{"compound": "Mg5AgIn4", "space_group": "P4/mmm, No. 123", "method": "PBEsol", "density of states within about 0.2 eV of the Fermi level [states/eV per atom]": 0.383, "shear modulus (Hill average) [GPa]": 11.08, "Young's modulus (Hill average) [GPa]": 30.87, "elastic constant C11 [GPa]": 58.08, "elastic constant C12 [GPa]": 36.94, "elastic constant C13 [GPa]": 47.34}
{"compound": "Ta5Ru6Cu", "space_group": "Immm, No. 71", "method": "r2SCAN+D3(BJ)+SOC", "density of states within about 0.4 eV of the Fermi level [states/eV per atom]": 0.697}
{"compound": "ZrNb2MoS8", "space_group": "Pmm2, No. 25", "method": "vdW-DF-C09", "remark": "doubtful: a missing or small moment may come from starting with too little spin, or none", "net magnetic moment [μB per atom]": 0.00}
{"compound": "ScTe4", "space_group": "P4/mcc, No. 124", "system": "(101) facet, slab thickness = 9.7 Å", "method": "HSE06", "remark": "doubtful: it includes the strain energy of another functional's geometry", "surface energy [J/m²]": 0.16}
{"compound": "Y2TeSe2", "space_group": "C2/m, No. 12", "method": "PBEsol0", "calculated band gap [eV]": 1.94}
{"compound": "ScFeSi", "space_group": "I4/mmm, No. 139", "method": "HSE06", "remark": "doubtful: it includes the strain energy of another functional's geometry", "formation energy [eV per atom]": -0.31}
{"compound": "L12 TaRh3", "space_group": "Pm-3m", "system": "Al substituting for Rh, 8.33% Al", "method": "WC", "density of states within about 0.4 eV of the Fermi level [states/eV per atom]": 0.521}
{"compound": "Sb2SeTe2", "space_group": "Pnma, No. 62", "system": "neutral Sb antisite on the Se site, supercell of 40 atoms", "method": "r2SCAN", "largest spin moment on one atom [μB]": 0.280}